Simulation summary

bcc Fe / DFT (PBEsol) / mean density of states in a window of roughly ±0.2 eV centred on E_F 0.964 states/eV per atom / avg. Fermi velocity v_F 3.969 10⁵ m/s / spin polarization P close to the Fermi level 46.86 % / largest local magnetic moment (spin contribution) 2.243 Bohr magnetons / Drude ħω_p (rms average over x, y and z) 6.654 eV / ρ_0λ averaged over transport directions 5.449 10⁻¹⁶ Ω m² [measured: ordered moment 2.2 μB (bcc, for Fe, 0 K, neutron diffraction), plasma energy 3.94 eV (from infrared Drude fit, optical)]
TiWCN (R3m) / MS2 / mean density of states in a window of roughly ±0.2 eV centred on E_F 0.321 states/eV per atom / avg. Fermi velocity v_F 6.536 10⁵ m/s
Sn4C3Ge (P3m1) / r2SCAN meta-GGA / mean density of states in a window of roughly ±0.2 eV centred on E_F 0.247 states/eV per atom
CaGe2 (I4/mmm) / revTPSS / mean density of states in a window of roughly ±0.2 eV centred on E_F 0.426 states/eV per atom / avg. Fermi velocity v_F 8.680 10⁵ m/s / total energy with respect to the R-3m structure 138.7 meV/atom
Ca3Hf3Cd2C2 (P-4m2) / LAK / mean density of states in a window of roughly ±0.2 eV centred on E_F 0.714 states/eV per atom
ZrSeTe, 2D sheet / DFT (PBE) / mean density of states in a window of roughly ±0.2 eV centred on E_F 0.221 states/eV per atom
Zn3PBi (Pmm2), +2.4% biaxial strain parallel to (001), zero out-of-plane strain / DFT (PBE) / mean density of states in a window of roughly ±0.2 eV centred on E_F 0.254 states/eV per atom / average in-plane stress (tensile positive) 2.226 GPa
hcp Al (P6_3/mmc), ε_biax = -0.5% in the (0001) plane / DFT (PBE) / mean density of states in a window of roughly ±0.2 eV centred on E_F 0.422 states/eV per atom / avg. Fermi velocity v_F 14.69 10⁵ m/s / total energy per atom referenced to zero strain 0.197 meV/atom / average in-plane stress (tensile positive) -0.624 GPa
Ta3WN4 (Imm2), ε_biax = -1% in the (010) plane / r2SCAN meta-GGA / mean density of states in a window of roughly ±0.2 eV centred on E_F 0.278 states/eV per atom / total energy per atom referenced to zero strain 5.502 meV/atom / average in-plane stress (tensile positive) -8.222 GPa
rocksalt TiN, ε_biax = -1.5% in the (001) plane / DFT-LDA / mean density of states in a window of roughly ±0.2 eV centred on E_F 0.374 states/eV per atom / avg. Fermi velocity v_F 7.712 10⁵ m/s / total energy per atom referenced to zero strain 10.58 meV/atom / average in-plane stress (tensile positive) -12.94 GPa
GeBiInTe4 (I-4m2) / DFT-LDA (remark: doubtful) / mean density of states in a window of roughly ±0.2 eV centred on E_F 0.477 states/eV per atom
CaPb2 (P6_3/mmc), ε_biax = -3% in the (0001) plane / r2SCAN meta-GGA / mean density of states in a window of roughly ±0.2 eV centred on E_F 0.378 states/eV per atom / total energy per atom referenced to zero strain 16.48 meV/atom / average in-plane stress (tensile positive) -1.099 GPa
MnFe2Co (P2/m) / DFT-LDA / mean density of states in a window of roughly ±0.2 eV centred on E_F 1.568 states/eV per atom / spin polarization P close to the Fermi level 19.43 % / largest local magnetic moment (spin contribution) 2.156 Bohr magnetons
SnCSi6 (R3m) / revPBE (remark: doubtful) / mean density of states in a window of roughly ±0.2 eV centred on E_F 0.080 states/eV per atom
ZrWN2 (P-3m1) / DFT-LDA / mean density of states in a window of roughly ±0.2 eV centred on E_F 0.301 states/eV per atom / avg. Fermi velocity v_F 3.578 10⁵ m/s
InBAs2 (R3m) / DFT-LDA / mean density of states in a window of roughly ±0.2 eV centred on E_F 0.125 states/eV per atom
CoAl2 (P-3m1), at p = 2 GPa / DFT (PBE) / mean density of states in a window of roughly ±0.2 eV centred on E_F 0.586 states/eV per atom / spin polarization P close to the Fermi level -4.17 % / largest local magnetic moment (spin contribution) 0.487 Bohr magnetons
MnFe (Pm-3m) / DFT-LDA / mean density of states in a window of roughly ±0.2 eV centred on E_F 1.179 states/eV per atom / avg. Fermi velocity v_F 3.020 10⁵ m/s / spin polarization P close to the Fermi level 51.90 % / G_VRH 115.6 GPa / Hill Young's modulus E_H 306.0 GPa / elastic constant C11 368.4 GPa
delta-HfN / TPSS / mean density of states in a window of roughly ±0.2 eV centred on E_F 0.306 states/eV per atom / avg. Fermi velocity v_F 10.85 10⁵ m/s
MoTi2Al6 (C222) / PBEsol+SOC / mean density of states in a window of roughly ±0.2 eV centred on E_F 0.934 states/eV per atom
CuS (P4_2/mmc) / SCAN / mean density of states in a window of roughly ±0.2 eV centred on E_F 0.380 states/eV per atom / avg. Fermi velocity v_F 6.391 10⁵ m/s
Ti (Im-3m) / vdW-DF-cx / mean density of states in a window of roughly ±0.2 eV centred on E_F 2.160 states/eV per atom / avg. Fermi velocity v_F 3.104 10⁵ m/s
VHfS2Se2, 2D sheet, strained +1.5% along both in-plane axes / DFT (PBEsol) / mean density of states in a window of roughly ±0.2 eV centred on E_F 0.561 states/eV per atom / spin polarization P close to the Fermi level 88.20 % / largest local magnetic moment (spin contribution) 1.124 Bohr magnetons
WReS4, 2D sheet / PBEsol+SOC / mean density of states in a window of roughly ±0.2 eV centred on E_F 0.530 states/eV per atom
Nb4CrN5 (I4/mmm) / DFT (PBEsol) (remark: not the ground state) / mean density of states in a window of roughly ±0.2 eV centred on E_F 0.451 states/eV per atom / spin polarization P close to the Fermi level 7.25 % / largest local magnetic moment (spin contribution) 2.205 Bohr magnetons
rocksalt NbC (Fm-3m), ε_biax = -3% in the (111) plane / r2SCAN meta-GGA / mean density of states in a window of roughly ±0.2 eV centred on E_F 0.343 states/eV per atom / avg. Fermi velocity v_F 8.566 10⁵ m/s / total energy per atom referenced to zero strain 41.01 meV/atom / average in-plane stress (tensile positive) -20.01 GPa
Cu2Mn2AsSb (P4mm), uniaxial strain ε = +2.4% along [001] / r2SCAN meta-GGA (remark: not the ground state) / mean density of states in a window of roughly ±0.2 eV centred on E_F 0.431 states/eV per atom / spin polarization P close to the Fermi level -27.48 % / largest local magnetic moment (spin contribution) 3.947 Bohr magnetons
ScBN2 (P3m1) / DFT-LDA / mean density of states in a window of roughly ±0.2 eV centred on E_F 0.120 states/eV per atom
TaNbW5Mo (R3m), ε_biax = +0.8% in the (0001) plane / DFT (PBEsol) (remark: doubtful) / mean density of states in a window of roughly ±0.2 eV centred on E_F 0.387 states/eV per atom
Ni4GeSi (P-6m2) / r2SCAN meta-GGA / mean density of states in a window of roughly ±0.2 eV centred on E_F 0.540 states/eV per atom
LaZn (Pm-3m) / revPBE / mean density of states in a window of roughly ±0.2 eV centred on E_F 1.078 states/eV per atom / avg. Fermi velocity v_F 3.756 10⁵ m/s
K2NaWF6 (Fm-3m) / DFT (PBE) / mean density of states in a window of roughly ±0.2 eV centred on E_F 1.641 states/eV per atom